Simulation summary

Within HSE06 on r2SCAN geometries, an O atom (bonded to 1 In, 2 Ga and 1 Zn; 3.96 Å from the defect) at interstitial H (charge -1; as H on metal; nearest metals Ga at 1.8 Å, Zn at 1.8 Å, Zn at 2.0 Å, Ga at 2.7 Å and In at 3.5 Å) in a-InGaZnO4 model prepared by cooling at 270 K/ps (remark: such values missed their lab check; a learned potential made the glass; usually not the lowest form at this charge) is found to have an oxygen-17 quadrupolar coupling C_Q of -2.58 MHz.